First-principles data

With PBEsol, we obtain for a neutral selenium-on-tellurium antisite in KAcSeTe [R3m] (simulation box of 28 atoms) a calculated widest gap near the Fermi level of 1.971 eV and a calculated gap between filled and empty levels of 1.971 eV.
With rev-vdW-DF2, we obtain for a Li2SrAg2P2(10-11) slab [R-3m] (film 7.4 angstroms in thickness) a calculated smallest direct gap of 0.201 eV.
With PBEsol, we obtain for a CaBe2N2(100) slab [I4/mcm] (film 11.1 angstroms in thickness) an ionization potential of 5.30 eV.
Calculations on Mg2MnIBr5 [Cm] with PBEsol+DMFT yield a largest lasting moment of a d shell in the paramagnet of 4.870 μB and a largest instantaneous moment of a d shell of 4.882 μB.
Calculations on a Cs3BAs2(110) slab [C2/c] (film 20.2 angstroms in thickness) with EV93 yield an ionization potential of 2.19 eV.
Calculations on a Ti3Al7(110) slab [C2/m] (film 3.7 angstroms in thickness) with HSE06 yield a calculated band gap of 0.00 eV.
With r2SCAN-L, we obtain for substitutional lithium on the hafnium site in rock-salt HfC [Fm-3m] (on 1 of 16 sublattice sites) a density of states within about 0.4 eV of the Fermi level of 0.252 states/eV per atom.
Calculations on a MgPt2In(100) slab [I4/mmm] (film 10.4 angstroms in thickness) with HSE06 yield a calculated band gap of 0.00 eV.
With PBEsol, we obtain for substitutional calcium on the strontium site (6-fold site) in Sr3SiO5 [P4/ncc] (on 1 of 12 sublattice sites) a calculated widest gap near the Fermi level of 3.938 eV and a calculated gap between filled and empty levels of 3.938 eV.
With r2SCAN, we obtain for a KRhSe2(11-20) slab [R-3m] (film 5.8 angstroms in thickness) a mean distance to the nearest neighbour of 2.658 Å, a distance between the film's outermost nuclei of 4.980 Å and a shortest distance between two atoms of 2.412 Å.
Calculations on a Na2Nb2Se3S(11-20) slab [P3m1] (film 8.7 angstroms in thickness) with HISS (remark: doubtful: it includes the strain energy of another functional's geometry) yield a surface energy of 0.93 J/m2.
With SevenNet-l3i5 (machine-learned potential), we obtain for Ge3Sn2Pb3 [Fmm2] a volume of 34.3 Å³/atom.
With r2SCAN+rVV10+SOC, we obtain for Ni3AgIn2 [P-6m2] a density of states within about 0.4 eV of the Fermi level of 0.710 states/eV per atom.
With PBEsol, we obtain for a Cu2SnS3(010) slab [Imm2] (film 22.8 angstroms in thickness) a work function of 4.79 eV.
With r2SCAN, we obtain for a (010)-oriented film of W2MoVO8 (approximately 10 Å thick, indexed in the unit cell of the ordered structure) (remark: doubtful) a calculated band gap of 0.00 eV.
Calculations on a SrAg4(100) slab [I4/mmm] (film 6.4 angstroms in thickness) with HISS+SOC yield a work function of 3.49 eV.
With HSE06, we obtain for CaPd6Sn6 [C2/m] a density of states within about 0.4 eV of the Fermi level of 0.333 states/eV per atom.
Calculations on ZnCd4S4Se [P1] with r2SCAN yield a volume of 24.8 Å³/atom.
With r2SCAN+D3(BJ), we obtain for Y2SiI2 [R-3m] a volume of 32.3 Å³/atom.
With PBEsol, we obtain for a Sc6BiSe3(010) slab [P21/m] (film 3.8 angstroms in thickness) a work function of 3.57 eV.
With HSE06, we obtain for a neutral Ti vacancy in CdTiO3 [Pmc21] (40-atom cell, from the pure elements) (remark: doubtful: it includes the strain energy of another functional's geometry) a formation energy of 16.58 eV.
Calculations on ZnSbI [Cmcm] with HSE06+D3 yield a volume of 34.8 Å³/atom.
Calculations on WRu2Ga [P4/mmm] with PET-OMAD-S (machine-learned potential) yield a volume of 13.9 Å³/atom.
With GAM, we obtain for a neutral Se vacancy (next to 2 Sn and 1 Ti) in a sheet of TiSnS3Se (36-atom cell) a net spin moment of the cell of 2 μB and a largest spin moment on one atom of 0.512 μB.